DFT results

GaMe3 adsorbed on α-cristobalite SiO2(101) with 4.9 single silanols per nm², coverage 0.61 per nm², intact; RPA@PBEsol//r²SCAN+rVV10 (remark: not checked against measurements); ΔE_ads (negative means binding) -0.65 eV
SiMe3Cl adsorbed on fluorinated α-Al2O3(0001), with 15.3 bridging F per nm², coverage 0.73 × 10¹⁴ cm⁻², molecular state; r²SCAN+rVV10 (remark: not checked against measurements); ΔE_ads (negative means binding) -0.32 eV
GeCl4 on OH/H-terminated Si(100)-(2×1), one of each per dimer, with the OH groups all on one side of the dimer row, coverage 0.85 × 10¹⁴ cm⁻², molecular state; RPBE-D3//r²SCAN+rVV10 (remark: not checked against measurements; the clean slab may have lower forms; at best metastable, as a reacted form is lower in r2SCAN+rVV10); ΔE_ads (negative means binding) -0.38 eV
PhSH adsorbed on hydroxylated monoclinic HfO2(-111), with 2.3 terminal OH and 2.3 bridging OH per nm², coverage 0.76 × 10¹⁴ cm⁻², molecular state; r²SCAN+rVV10 (remark: not checked against measurements); ΔE_ads (negative means binding) -1.34 eV